Within HSE, the (Sr_Hf–V_O) defect complex in o-hafnium oxide [Pca2_1] (charge +1, spin 1/2, on the O site with 3 Hf at a mean 2.10 Å, about C1 symmetry, nucleus: Hf with 7 O at 2.07 to 2.23 Å, 2.07 Å from the atom with the most spin) (remark: this charge is never the stable one; the electron may be partly the host's own; the isotropic part lacks core polarization) is found to have a ¹⁷⁷Hf A-tensor eigenvalue of smallest magnitude of -11.5 MHz, a ¹⁷⁷Hf principal hyperfine coupling constant (middle by magnitude) of -12.6 MHz and a principal component of A(¹⁷⁷Hf) with the largest absolute value of -14.1 MHz.